BaSnGeH [P4/nmm] was studied in r2SCAN+rVV10, where its density equals 5.74 g/cm³, its energy above competing phases equals 48 meV/atom, its cohesive energy equals 3.49 eV/atom and its states at Fermi level equals 0.18 per eV per atom.

YCdGe [I4/mmm] was studied in r²SCAN, where its formation energy equals -0.67 eV per atom.